DFT results

F-Ge(100) surface (2×1, 1 F on each dimer atom), etch step (*Ge)2GeF2 + HCl(g) → (*Ge)GeClF2 + *GeH (HCl breaking the Ge-Ge back bond; once the site has reacted with 1 F2), lateral cell size: 1.28 nm² / rev-vdW-DF2//r²SCAN+rVV10 (remark: r2SCAN+rVV10 missed its lab check on barriers) / E_a (from the adsorbed state): 1.45 eV / ΔE‡ measured from the separated reactants: 1.19 eV / E_a,rev: 1.24 eV / E_a,overall (largest value of later-state energy minus earlier-state energy): 1.45 eV